Formula & Space group & System & Functional & Electron work function [eV] \\
\hline
Sr4Pd5P5 & Cmcm & (001) surface, ending in Sr4Pd over Pd4P5 & r2SCAN & 3.22 \\
(0001) ordered Hf₀.₅Zr₀.₅Zn₃ surface & P6̄m2 & ZrZn₃ termination above HfZn₃ & r2SCAN & 3.83 \\
(110) BaCuSi surface & P2₁3 & BaCuSi termination above Si & r2SCAN & 3.14 \\
(101̄0) BCo₄Y surface & P6/mmm & CoB termination above 4 Co & r2SCAN & 5.09 \\